DFT results

trigonal LiNbO3, zirconium atom occupying a lithium lattice site (Zr(Li))
functional: hybrid DFT (HSE06)
remark: this charge state isn't settled
shortest Zr–O bond length, q = +3: 2.03 Å
off-centre displacement of the Zr atom at charge +3: 0.08 Å
shortest Zr–O bond length, q = +2: 2.03 Å
off-centre displacement of the Zr atom at charge +2: 0.05 Å

amorphous In-Ga oxide (In:Ga = 2:1), Ga atom (bonded to 5 O at 1.80 to 2.07 Å), defect-free, quenched sample 1
functional: r2SCAN with semicore states
remark: such values missed their lab check; a learned potential made the glass
gallium-71 quadrupolar coupling C_Q: -16.7 MHz

5-layer stack of WSe2 in AbA CaC AbA BcB CaC stacking, stacking listed bottom to top, anions in uppercase
functional: rev-vdW-DF2
remark: not checked against measurements
interplanar spacing across the van der Waals gap between layers 1 and 2 from the bottom: 3.186 Å
interplanar spacing across the van der Waals gap between layers 2 and 3 from the bottom: 3.186 Å
interplanar spacing across the van der Waals gap between layers 3 and 4 from the bottom: 3.185 Å
interplanar spacing across the van der Waals gap between layers 4 and 5 from the bottom: 3.185 Å

P21/c ZrO2 with 12.5% of the cations replaced by Gd and 12.5% by Ta, cell and ions relaxed to zero stress, single Zr24Gd4Ta4O64 SQS cell
functional: DFT (PBEsol)
remark: not checked against measurements
min(apc, bpc, cpc): 5.144 Å
intermediate axis length of the pseudocubic unit cell: 5.241 Å
longest pseudocubic axis: 5.302 Å

F/Si(100) at a coverage of 13.5 atoms/nm² (starting from the clean p(2×2) buckled-dimer surface), one impact of a neutral 25 eV Ar atom, incident along the normal, on a line that passes 0.72 Å from F 1.0 Å above the top and 1.81 Å from Si 0.2 Å below the top, slab at 0 K
functional: r2SCAN+rVV10 on r2SCAN geometries
remark: not checked against measurements; one trajectory, not a mean
E(relaxed slab) + E(departed species at rest) − E(initial slab) − E(free projectile): 2.85 eV

amorphous mixed oxide of indium, gallium and zinc in the atomic proportions 1:3:2, O atom (bonded to 1 Ga and 2 Zn; 2.76 Å from the defect) at an O vacancy (charge +2; the missing O was bonded to 1 In, 1 Ga and 1 Zn; nearest metals Zn at 2.4 Å, In at 2.9 Å, Ga at 3.2 Å, Ga at 3.3 Å and Ga at 3.4 Å)
functional: HSE06 on r2SCAN geometries
remark: such values missed their lab check; a learned potential made the glass
NQCC C_Q for ¹⁷O: -5.08 MHz

amorphous InGaZnO4, O atom (bonded to 1 In, 1 Ga and 2 Zn; 3.99 Å from the defect) at an O vacancy holding one H (charge -1; as H on metal; the missing O was bonded to 2 In and 1 Zn; nearest metals In at 2.0 Å, In at 2.1 Å, Zn at 2.4 Å, Ga at 2.8 Å and Ga at 2.9 Å)
functional: DFT (r2SCAN)
remark: not checked against measurements; a learned potential made the glass; metals trap two of the electrons, and in HSE06 such forms are almost never as stable as charge +1; without the cell's charged background, about 0.2 eV higher per unit of positive charge; with the core hole its sign may differ
initial-state O 1s core-level binding energy shift relative to the O average in the defect-free film: 0.45 eV
initial-state oxygen 1s core-electron binding energy minus that of the same atom without the defect: 0.19 eV

amorphous mixed oxide of indium, gallium and zinc in the atomic proportions 1:1:2, O atom (of a hydroxyl; neighbours Zn at 2.00 Å (which has 4 O), Zn at 2.04 Å (4 O), In at 2.39 Å (6 O); H at 0.967 Å; 0.97 Å from the defect) at an O vacancy holding two H (charge +2; as one H on metal and a hydroxyl; the missing O was bonded to 2 In and 2 Zn; nearest metals In at 2.0 Å, Zn at 2.5 Å, In at 2.8 Å, Zn at 3.1 Å and Zn at 3.5 Å)
functional: HSE06 ΔSCF on r2SCAN geometries
remark: a learned potential made the glass; without the cell's charged background, about 0.2 eV higher per unit of positive charge
O 1s core-level shift (CLS) from the mean O binding energy in the pristine film: 2.05 eV

CHCOH adsorbed on the Cu(111) surface
functional: r2SCAN+rVV10//rev-vdW-DF2
remark: the same calculation in rev-vdW-DF2 missed its lab check
E_ads (negative if bound): -2.41 eV
formation energy referenced to gas-phase CH4, H2O and H2: 3.58 eV

Bi-doped SnO2 (P42/mnm, 4.17% of Sn sites substituted, 1.1×10²¹ cm⁻³), neutral dopants in a periodic supercell, undoped r2SCAN lattice parameters, without SOC
functional: LAK on r2SCAN geometries
remark: not checked against measurements
calculated undoped host band gap: 2.197 eV

a regular O atom near the interface of amorphous HfO2 on amorphous InGaZnO4, 0.9 Å into the amorphous InGaZnO4 from interface 2, total charge +1, reaction: O-H → H on another O, sought towards the channel's middle
functional: DFT (r2SCAN)
remark: one path at one site in one model; only H's modes are counted; not checked against measurements
ZPE correction to the forward barrier (H): -0.135 eV
ZPE correction to Ea,fwd with D in place of H: -0.095 eV
zero-point energy correction to the reverse barrier for hydrogen: -0.139 eV
zero-point energy correction to the reverse barrier for deuterium: -0.098 eV
zero-point energy correction to the reaction energy, with hydrogen: 0.004 eV
reaction ZPE change, products minus reactants, with D: 0.003 eV

an extra Na atom in hydrogenated amorphous silicon carbonitride (SiCN:H) with 39% H, charge +1, mean over cells
functional: DD-PBE0 on r2SCAN geometries
remark: not checked against measurements; the glass is a bond-switching model
barrier to diffuse 10 Å from its lowest-energy site: 0.87 eV

TiBr* + H* → Ti* + HBr* on Al3Ti (110), Al-terminated surface
functional: rev-vdW-DF2
remark: this method puts whole depositions too far uphill; the program warned about an electronic state
reaction energy at infinite separation of the adsorbed species: 2.27 eV

dissociative electron attachment to gas-phase AsO2I yielding O⁻ and AsOI
functional: ωB97M-V//ωB97X-D3(BJ)
remark: not checked against measurements
minimum energy thermochemically required for the reaction at 0 K: 1.40 eV

gas-phase dissociation Si(iBu)F2⁻ → Si(iBu)F⁻ + F
functional: ωB97M-V//ωB97X-D3(BJ)
remark: not checked against measurements
ΔE of dissociation at 0 K: 6.46 eV

bare Ru(0001), reaction Hf(MeCp)2Me(OMe) → C14H19HfO* + H* (by C-H scission; Hf(MeCp)2Me(OMe) = methoxo(methyl)bis(methylcyclopentadienyl)hafnium) at a full inhibitor layer of (dimethylamino)trimethylsilane (bound by SiMe3(NMe2) → SiC5H14N* + ½ H2; 1.9 per nm²), less one molecule per cell,, 1.57 nm² cell, gas at 10 Pa
functional: transition-state theory on rev-vdW-DF2//r2SCAN+rVV10
remark: not checked against measurements; an unconfirmed saddle; other bonds change too; the inhibitors move aside, over an unknown barrier; with estimated vibrations
log10 of the site-normalized net reaction rate in s⁻¹ at 150 °C, with competing channels neglected: 4.1
log10 of the site-normalized net reaction rate in s⁻¹ at 250 °C, with competing channels neglected: 4.1
log10 of the site-normalized net reaction rate in s⁻¹ at 350 °C, with competing channels neglected: 4.0

unsupported (001) nanosheet comprising 6 cationic layers of orthorhombic Pca21-Hf0.5Zr0.5O2, c is the polar axis, cation planes alternate between Hf and Zr, top and bottom surfaces each gain 3 H2O per cell (26 Å²), face names follow the as-cut polarization
functional: PBEsol on r2SCAN+rVV10 geometries
remark: not checked against measurements; the film left that phase as it relaxed, and what it became depends on the search
slab energy in excess of the bulk crystal and free H2O at 0 K, divided by the total area of both surfaces: -0.439 J/m2
total energy referenced to the bulk monoclinic (P21/c) crystal and isolated H2O molecules at T = 0 K: -65.1 meV per cation

SiH3Cl adsorbed at the Si-terminated (011) face of MnP-structured RhSi, with axes b < a < c
functional: rev-vdW-DF2
remark: this method missed its lab check; some starts fell apart, so it may be short-lived
E_ads (negative if bound): -0.61 eV
formation energy referenced to gas-phase SiH4, HCl and H2: -1.37 eV

N(CH3)2 adsorbate on Al3Ta(110), Al-terminated
functional: RPBE//rev-vdW-DF2
remark: the same calculation in rev-vdW-DF2 missed its lab check
formation energy referenced to gas-phase CH4, NH3 and H2: 1.62 eV

lanthanum substituting for aluminum at the 180-degree domain wall on (10-10) in wurtzite AlN, zigzag IDB*, defect charge 0 e, 1 defect/93 Å² of domain wall
functional: LDA on r2SCAN+rVV10 geometries
remark: not checked against measurements
unsigned energy difference of the defect between the two domains: 0.000 eV

Ag (Fm-3m, no. 225), free-standing (111) nanofilm (thickness 2.37 nm), 10 ML, T = 300 K, I ∥ [10-1]
functional: RPBE on rescaled r2SCAN geometries
remark: not checked against measurements
Sharvin conductance per unit width with EF shifted by -0.2 eV: 26.0 G₀/nm
Sharvin conductance per unit width with EF shifted by -0.1 eV: 26.4 G₀/nm
Sharvin conductance per unit width with EF shifted by +0.1 eV: 27.0 G₀/nm
Sharvin conductance per unit width with EF shifted by +0.2 eV: 27.4 G₀/nm

ferroelectric LiTaO3, lanthanum atom occupying a tantalum lattice site (La(Ta))
functional: DFT (r2SCAN)
net atomic charge of La from Bader analysis, defect charge state +4: 2.20 e
net atomic charge of La from Bader analysis, defect charge state +2: 2.16 e
net atomic charge of La from Bader analysis, defect charge state -2: 2.14 e

clean (2×2)-reconstructed InP(111)A surface, reaction Zn(C2H5)2(g) → ZnC2H5* + C2H5* (dissociative adsorption; ZnC2H5 goes to the P atom and C2H5 to the In atom) at two bonded surface atoms (bare In and bare P), 1.80 nm² surface cell
functional: r2SCAN+rVV10
Bader charge of the reacting In atom at the transition state: 0.93 e
Bader charge of the reacting P atom at the transition state: -0.87 e
Bader charge of the reacting Zn atom at the transition state: 0.80 e
Bader charge of the reacting C atom at the transition state: -0.34 e

electron-attachment-induced fragmentation of vapor-phase RhCl4 into RhCl3⁻ and neutral Cl
functional: PBE0-D3(BJ)//ωB97X-D3(BJ)
remark: not checked against measurements; a ground state's spin is unsure
minimum energy thermochemically required for the reaction at 0 K: -2.07 eV